First-principles data

Task: estimate the r2SCAN+rVV10 result for Ba2AuS3 (space group Immm).
Answer: shear modulus μ 26.1 GPa, Young's modulus E 66.9 GPa, Poisson ratio 0.28, ρ_calc 5.68 g/cc, modulus of hydrostatic compression 49.5 GPa and A_U 1.1

Task: estimate the r²SCAN result for CaIrSn3 (space group I4mm).
Answer: total DOS at the Fermi energy calculated with SOC 0.36 per eV per atom

Q: What does r2SCAN + spin-orbit coupling give for SrHAsO4 (space group P2/c)?
A: The VB spin splitting is 0.00 meV, the valence-band spin-splitting coefficient α is 0.00 eV Å, the magnitude of the conduction-band spin splitting is 0.00 meV and the conduction-band spin-splitting coefficient α is 0.00 eV Å.

Task: estimate the r²SCAN result for Li2SrSiO4 (space group P3121).
Answer: size of the Sr NMR quadrupolar coupling C_Q 44.5 MHz, Sr NQR frequency ν_NQR (highest line) 6.93 MHz, Si-site V_zz 0.90 ×10²¹ V/m² and η_Q(Si) 0.62

Q: What does r²SCAN give for Ca2In2O5 (space group Ima2)?
A: The ΔE(VB1–VB2) is 0.74 eV.

Task: estimate the r2SCAN+rVV10 result for GdHBrF (space group R-3m).
Answer: mean atomic volume 17 Å3/atom

Q: What does r²SCAN give for Ti2WFe (space group P4/mmm)?
A: The absorptive part of the interband relative permittivity at 3 eV is 19 and the absorptive part of the interband relative permittivity at 5 eV is 13.

Task: estimate the r²SCAN result for Y6As3P2Se (space group C2/m).
Answer: average net Bader charge per Y atom 1.83 e, average net Bader charge per As atom -1.86 e, average net Bader charge per P atom -1.94 e and average net Bader charge per Se atom -1.49 e

Q: What does HSE06 give for C10H16O4 (space group P21)?
A: The theoretical E_g^dir is 6.03 eV and the theoretical band gap including spin-orbit coupling is 5.97 eV.

Q: What does r²SCAN give for TbDyCu2O2Se2 (space group P4mm) (remark: 4f levels left out)?
A: The energy above hull (E_hull) is 8 meV per atom and the ρ_calc is 8.11 g/cc.

Task: estimate the r²SCAN result for La3ScNi8 (space group R3m).
Answer: distance between nearest nickel atoms 2.47 angstrom, minimum La–Ni interatomic distance 2.88 angstrom and minimum Sc–Ni interatomic distance 2.89 angstrom

Task: estimate the r2SCAN shifted to the HSE06 gap result for Cs3La2YO6 (space group C2/m).
Answer: direct-transition absorption onset at α = 1 × 10⁴ cm⁻¹ 4.13 eV, theoretical optical absorption onset relative to E_g 0.18 eV, direct-transition absorption onset at α = 10 × 10⁴ cm⁻¹ 5.80 eV, absorption coefficient at 589 nm from direct transitions 0.00 per μm and ideal solar cell efficiency for a 0.5 μm thick absorber with direct absorption only 0.0 %